Calculated properties

the trigonal InAl3PAs3(11-20) surface [P3m1, trigonal] (6.1 Å thin film) was studied in LDA (remark: doubtful: it includes the strain energy of another functional's geometry), where its surface energy equals 0.81 J/m2.